When YAu2Al in Fm-3m (on the lattice of YAu2In) is calculated with r2SCAN meta-GGA, the density of states within about 0.2 eV of the Fermi level is 0.425 states/eV per atom and the mean Fermi velocity is 8.236 10⁵ m/s.